- Ti2CN in P4/mmm, neutral N vacancy, 32-atom cell: DFT-PBEsol average outward movement of the atoms coordinating the defect site 0.102 Å, greatest distance moved by any host atom 0.111 Å
- (100)-oriented NbTiO4 surface in Cmmm, no. 65, 13.2 Å slab: DFT-PBE density of states N(E) averaged over approximately E_F ± 0.2 eV 0.457 states/eV per atom
- Al2GaBAs4 in P-42m: GFN1-xTB (tight binding) bulk modulus 78 GPa
- ordered Sc0.5Ga0.5N in R-3m, no. 166, neutral Sc-on-Ga antisite, 28-site supercell: DFT-PBEsol average outward movement of the atoms coordinating the defect site 0.034 Å, greatest distance moved by any host atom 0.043 Å